First-principles data

r2SCAN ΔSCF gives a Cd antisite on the Te site in cubic CdTe (charge 0, atom: Te with 4 Cd at 2.81 to 3.56 Å, 2.4 Å from the defect) (remark: such values missed their lab check, which had only other elements) a ΔBE(Te 3d) vs. defect-free bulk of -0.20 eV, an initial-state Te 3d binding-energy shift with respect to the pristine crystal of -0.15 eV and a final-state contribution to the Te 3d core-level shift relative to the perfect crystal of -0.05 eV.